Simulation summary

At the PBEsol level, CdAc2O4 (space group I4/mmm) (on the lattice of MgAc2O4) shows a density of states within about 0.2 eV of the Fermi level of 0.070 states/eV per atom.
According to HSE06, monoclinic Mo2NbHfN4 (space group P2/m) (at the lattice parameters of HfZrMo2N4) has a density of states within about 0.2 eV of the Fermi level of 0.349 states/eV per atom.